{"formula": "Cs2GaH4F", "sg": "P4/mmm", "xc": "r²SCAN", "threshold energy for strong absorption (10 per micrometer) [eV]": 4.175, "R at 589 nm [%]": 8.300, "n at 589 nm": 1.809, "extinction coefficient κ (λ = 589 nm)": 0.007, "n at 193 nm": 1.840, "extinction coefficient κ (λ = 193 nm)": 0.758}
{"formula": "YGeTaO6", "sg": "P312", "case": "-2% equibiaxial strain in (0001)", "xc": "HSE06", "threshold energy for strong absorption (10 per micrometer) [eV]": 5.966, "R at 589 nm [%]": 10.89, "n at 589 nm": 1.985, "extinction coefficient κ (λ = 589 nm)": 0.000, "n at 193 nm": 2.789, "extinction coefficient κ (λ = 193 nm)": 0.617}
{"formula": "AlSCl", "sg": "R3m", "case": "+1.6% axial strain in the [11-20] direction", "xc": "DD-r2SCANH", "threshold energy for strong absorption (10 per micrometer) [eV]": 7.407, "R at 589 nm [%]": 9.027, "n at 589 nm": 1.859, "extinction coefficient κ (λ = 589 nm)": 0.000, "n at 193 nm": 2.282, "extinction coefficient κ (λ = 193 nm)": 0.012}
{"formula": "Cu2MoSe4", "sg": "I-42m", "case": "+3.6% [100]/[001] shear strain", "xc": "rev-vdW-DF2", "threshold energy for strong absorption (10 per micrometer) [eV]": 1.443, "R at 589 nm [%]": 40.06, "n at 589 nm": 3.782, "extinction coefficient κ (λ = 589 nm)": 1.540, "n at 193 nm": 2.124, "extinction coefficient κ (λ = 193 nm)": 1.444}
{"formula": "TaVP2O10", "sg": "P4mm", "case": "under 6 GPa", "xc": "r²SCAN", "threshold energy for strong absorption (10 per micrometer) [eV]": 2.479, "R at 589 nm [%]": 18.34, "n at 589 nm": 2.495, "extinction coefficient κ (λ = 589 nm)": 0.080, "n at 193 nm": 1.847, "extinction coefficient κ (λ = 193 nm)": 1.201}
{"formula": "zircon-type ScVO4", "case": "uniaxially strained by -3.6% along [001], zero transverse strain", "xc": "PBEsol", "threshold energy for strong absorption (10 per micrometer) [eV]": 3.657, "R at 589 nm [%]": 19.26, "n at 589 nm": 2.564, "extinction coefficient κ (λ = 589 nm)": 0.000, "n at 193 nm": 2.555, "extinction coefficient κ (λ = 193 nm)": 1.593}
{"formula": "Pb2YSbO6", "sg": "Fm-3m", "xc": "DD-RSH-CAM", "threshold energy for strong absorption (10 per micrometer) [eV]": 4.896, "R at 589 nm [%]": 14.35, "n at 589 nm": 2.219, "extinction coefficient κ (λ = 589 nm)": 0.000, "n at 193 nm": 2.525, "extinction coefficient κ (λ = 193 nm)": 1.669}
{"formula": "ordered Sn0.5Si2.5N4", "sg": "Pm", "case": "+6.75% [010]/[001] shear strain", "xc": "HSE06", "threshold energy for strong absorption (10 per micrometer) [eV]": 5.864, "R at 589 nm [%]": 11.04, "n at 589 nm": 1.995, "extinction coefficient κ (λ = 589 nm)": 0.000, "n at 193 nm": 2.433, "extinction coefficient κ (λ = 193 nm)": 0.267}
{"formula": "FrKLaAgCl6", "sg": "F-43m", "xc": "RS-DDH", "threshold energy for strong absorption (10 per micrometer) [eV]": 7.290, "R at 589 nm [%]": 5.681, "n at 589 nm": 1.626, "extinction coefficient κ (λ = 589 nm)": 0.000, "n at 193 nm": 1.840, "extinction coefficient κ (λ = 193 nm)": 0.000}
{"formula": "AuCl3", "sg": "P2_1/c", "xc": "mBJ", "threshold energy for strong absorption (10 per micrometer) [eV]": 2.296, "R at 589 nm [%]": 20.51, "n at 589 nm": 2.647, "extinction coefficient κ (λ = 589 nm)": 0.140, "n at 193 nm": 1.488, "extinction coefficient κ (λ = 193 nm)": 0.147}
{"formula": "Fr4AuBr3", "sg": "Cmmm", "xc": "HSE06", "threshold energy for strong absorption (10 per micrometer) [eV]": 3.930, "R at 589 nm [%]": 7.431, "n at 589 nm": 1.750, "extinction coefficient κ (λ = 589 nm)": 0.000, "n at 193 nm": 1.579, "extinction coefficient κ (λ = 193 nm)": 0.429}
{"formula": "AgInOS", "sg": "P2_1/c", "xc": "PBEsol", "threshold energy for strong absorption (10 per micrometer) [eV]": 2.454, "R at 589 nm [%]": 23.03, "n at 589 nm": 2.800, "extinction coefficient κ (λ = 589 nm)": 0.335, "n at 193 nm": 1.714, "extinction coefficient κ (λ = 193 nm)": 1.403}
{"formula": "La2MoWN6", "sg": "R3", "xc": "r²SCAN", "threshold energy for strong absorption (10 per micrometer) [eV]": 2.029, "R at 589 nm [%]": 43.91, "n at 589 nm": 4.816, "extinction coefficient κ (λ = 589 nm)": 0.719, "n at 193 nm": 2.137, "extinction coefficient κ (λ = 193 nm)": 1.371}
{"formula": "ZnSnO3", "sg": "P4/mbm", "xc": "HSE06", "threshold energy for strong absorption (10 per micrometer) [eV]": 4.018, "R at 589 nm [%]": 12.96, "n at 589 nm": 2.125, "extinction coefficient κ (λ = 589 nm)": 0.000, "n at 193 nm": 2.175, "extinction coefficient κ (λ = 193 nm)": 0.661}
{"formula": "ZnLuAlSe4", "sg": "I-4", "case": "under 2 GPa", "xc": "HSE06", "threshold energy for strong absorption (10 per micrometer) [eV]": 3.553, "R at 589 nm [%]": 25.53, "n at 589 nm": 3.043, "extinction coefficient κ (λ = 589 nm)": 0.000, "n at 193 nm": 2.204, "extinction coefficient κ (λ = 193 nm)": 2.264}
{"formula": "PbSnO2", "sg": "Pmmn", "case": "at the lattice parameters of BaSnO2", "xc": "mBEEF", "threshold energy for strong absorption (10 per micrometer) [eV]": 1.799, "R at 589 nm [%]": 16.81, "n at 589 nm": 2.273, "extinction coefficient κ (λ = 589 nm)": 0.467, "n at 193 nm": 1.780, "extinction coefficient κ (λ = 193 nm)": 1.296}